| Formula | Space group | Functional | Remark | Energy of mixing from AlSiP and AlSiAs in the P3m1 structure [meV/atom] |
|---|---|---|---|---|
| Al4Si4As3P | Cm | HSE06 | doubtful: it includes the strain energy of another functional's geometry | 0.648 |